DFT results

1. [Ba(C6H4O2)(H2O)8] dissolved in water, distorted bicapped square antiprismatic, singlet, ligand bound by 2 phenolic O; ligand, in any protonation state: catecholate: B3LYP-D4/C-PCM with no outer waters shortest bond length from Ba to the ligand's phenolic O 2.783 Å, longest bond length from Ba to the ligand's phenolic O 2.860 Å, min. Ba–water bond length 2.819 angstrom, Ba–H2O bond length (max) 2.988 angstrom
2. SiCl2F* → SiCl2* + F* on the Si-terminated CoSi2(111) surface: harmonic transition-state theory on RPBE//rev-vdW-DF2 lg(k_fwd/s⁻¹) at 200 °C 6.7, lg(k_fwd/s⁻¹) at 300 °C 7.7, lg(k_fwd/s⁻¹) at 400 °C 8.5, log10(k_rev/s⁻¹) at 300 °C, per site at unit coverages 9.9
3. zincite (ZnO), V_Zn–H_i center, charge +1, spin 1, about Cs symmetry, nucleus: O with 4 Zn at 1.95 to 1.99 Å, 3.04 Å from the atom with the most spin, mean of 2 alike: HSE smallest-magnitude principal value of the ¹⁷O hyperfine tensor 1.20 MHz, ¹⁷O HFC principal value A_ii (second largest in magnitude) 1.22 MHz, ¹⁷O principal hyperfine coupling constant (largest in magnitude) -7.81 MHz, core correction A_1c to the ¹⁷O Fermi-contact hyperfine coupling 2.50 MHz
4. bare Pt(111), one impact of a neutral 14.3 eV Xe atom, incident at 45° from the normal, on a line that passes 1.84 Å from Pt at the top and 1.91 Å from Pt at the top, slab at 0 K: r²SCAN molecular dynamics (remark: not checked against measurements; one trajectory, not a mean) final kinetic energy of the scattered Xe atom 6.97 eV, ratio of outgoing to incoming kinetic energy for scattered xenon 48.7 %, Xe reflection angle (from the surface normal) 46 deg, deflection angle of the reflected Xe from its incoming direction 90 deg
5. HN(CH3)2_ad → CH3NHCH2_ad + H_ad on δ-Ni2Si (100) (Ni-terminated, axes b < a < c): r²SCAN+rVV10//rev-vdW-DF2 (remark: the same calculation in rev-vdW-DF2 missed its lab check) reaction barrier measured from the adsorbed reactant 1.01 eV, E_TS relative to the gas-phase reactant -0.68 eV
6. the product complex of the gas-phase reaction Si(OCH3)3(CH2CH2CH3) + B(OH)(OSiH3)2 → Si(OCH3)2(CH2CH2CH3)(OB(OSiH3)2) + CH3OH, singlet; second reactant: a molecular model of boron's hydroxyl; surface modeled: silica: r²SCAN-D4//ωB97X-D3(BJ) (remark: not checked against measurements) relative enthalpy at 298 K (vs. separated reactants) -43.7 kJ mol⁻¹
7. β-Si3N4 (P6_3/m), As_Si, net spin moment: 1 μB for charge -4, 0 μB for charge -5: HSE (remark: it has rearranged away from the named sites; one charge is never the lowest (negative U); an unsure charge correction; such values missed their lab check) E_rel (q = -4, from the q = -5 geometry) 0.86 eV, electron–phonon coupling strength (Huang–Rhys factor) in charge state -4, from the geometry of charge state -5 23, 1D effective phonon energy ħΩ, charge -4, -4/-5 CCD 30 meV, E_rel (q = -5, from the q = -4 geometry) 1.33 eV, electron–phonon coupling strength (Huang–Rhys factor) in charge state -5, from the geometry of charge state -4 27, 1D effective phonon energy ħΩ, charge -5, -4/-5 CCD 45 meV
8. gaseous Mg(vinyl)Cl, name: chloro(vinyl)magnesium: ωB97M-V//ωB97X-D3(BJ) (remark: not checked against measurements) vertical ionisation energy (VIE) 9.97 eV, first adiabatic ionization energy 9.00 eV, adiabatic electron affinity 0.52 eV, E(neutral) − E(anion) at the anion's equilibrium geometry 1.17 eV
9. CHC* + O* → C2* + OH* on Mo(111): harmonic transition-state theory on r²SCAN+rVV10//rev-vdW-DF2 (remark: the same calculation in rev-vdW-DF2 missed its lab check on barriers) log10 of the forward rate constant in s⁻¹ at 200 °C, per site at unit coverages 3.7, log10 of the forward rate constant in s⁻¹ at 300 °C, per site at unit coverages 5.3, log10 of the forward rate constant in s⁻¹ at 400 °C, per site at unit coverages 6.5, log10(k_rev/s⁻¹) at 300 °C, per site at unit coverages 7.4
10. gas-phase reaction HfCp2Cl2 + NH3 → HfCp2Cl(NH2) + HCl: ωB97M-V//PBE0-D3(BJ) (remark: not checked against measurements) ΔrH(298 K) 92.4 kJ mol⁻¹, G(products) − G(reactants) at 298 K and 1 bar 92 kJ mol⁻¹, G(products) − G(reactants) at 500 K and 1 bar 92 kJ mol⁻¹, G(products) − G(reactants) at 700 K and 1 bar 90 kJ mol⁻¹
11. clean TiN(100) versus amorphous SiO2 with a surface OH density of 4.1 per nm², initial uptake of tricarbonyl(trimethylenemethane)ruthenium after the inhibitor ethanol (100 Pa; a full layer wherever it stays), precursor pressure at the surface 10 Pa: transition-state theory on r²SCAN+rVV10 (no better than guessing on published processes) (remark: this method missed its lab check on sticking probabilities; first steps on ideal surfaces, not a film's selectivity; one patch of a glass that a learned potential made; the limits are for a further step that takes 1 s or no time; the reference surface relaxed to a lower form; the slab has a lower form; this approach missed its lab check on selectivity; uptake on TiN(100) may be too low) log₁₀ of uptake rate on TiN(100) over SiO2 (lower limit, 250 °C) -18.8, log₁₀ of uptake rate on TiN(100) over SiO2 (lower limit, 350 °C) -17.5, upper limit of the base-10 logarithm of the uptake rate on TiN(100) relative to SiO2 at 250 °C -17.3, upper limit of the base-10 logarithm of the uptake rate on TiN(100) relative to SiO2 at 350 °C -12.2
12. gaseous Zr(N(CH3)2)4, 10 Pa in 100 Pa of N2: unimolecular rate theory on r²SCAN-D4//PBE0-D3(BJ) (remark: the same calculation in ωB97M-V missed its lab check on main-group rates) lg(k_upper / s⁻¹) at 100 °C, one-step unimolecular decomposition, sum over channels -12.1, lg(k_upper / s⁻¹) at 200 °C, one-step unimolecular decomposition, sum over channels -6.7, lg(k_upper / s⁻¹) at 300 °C, one-step unimolecular decomposition, sum over channels -2.6, lg(k_upper / s⁻¹) at 400 °C, one-step unimolecular decomposition, sum over channels 0.5, lower bound on decomposition temperature T_dec, defined by a total one-step unimolecular rate of 0.01 s⁻¹ 315 °C
13. amorphous In-Ga-Zn oxide (In:Ga:Zn = 2:1:1), In atom (bonded to 5 O and 1 H; to 5 O without the defect; 1.96 Å from the defect) at interstitial H (charge -1; as H on metal; nearest metals Zn at 1.7 Å, In at 2.0 Å, Ga at 2.7 Å, In at 3.2 Å and In at 3.3 Å): LAK on r²SCAN geometries (remark: such values missed their lab check, which had only other elements; a learned potential made the glass; usually not the lowest form at this charge) C_Q (e²qQ/h) of ¹¹⁵In -90 MHz
14. 2H-WS2, Zn_i: DD-RSH-CAM nearest-neighbour Zn–S distance, charge state +2 2.45 angstrom, nearest-neighbour Zn–S distance, charge state +1 2.47 angstrom
15. gas-phase reaction TaEt4 → TaEt3 + Et: ωB97M(2)//PBE0-D3(BJ) (remark: a ground state's spin is unsure) enthalpy of bond dissociation at 298 K 272.3 kJ mol⁻¹
16. BuNH2 adsorbed on Si(100)-(2×1), with one H on each dimer atom, undissociated, 0.85 molecules/nm²: r²SCAN+rVV10 E_def(surface) 0.02 eV, adsorbate strain energy (distortion/interaction analysis) 0.01 eV, interaction energy of the deformed adsorbate and surface -0.41 eV, nonlocal dispersion contribution to the adsorption energy -0.24 eV